Calculated properties

crystal & system & theory & remark & final kinetic energy E_k of the atoms left behind after a 376 fs simulation [eV] & increase in potential energy at the end of the 376 fs run [eV] & energy transferred to the surrounding solid, modelled by damping, over the full 376 fs trajectory [eV] \\
\hline
bare Mo(110) & one impact of a neutral 25 eV Cl atom, incident along the normal, aimed at a point 0.1 Å from the highest Mo atom, on a line that passes 0.10 Å from Mo at the top and 1.47 Å from Mo 2.1 Å below the top, slab at 0 K & r²SCAN molecular dynamics & one trajectory, not a mean & 5.14 & 8.52 & 6.62 \\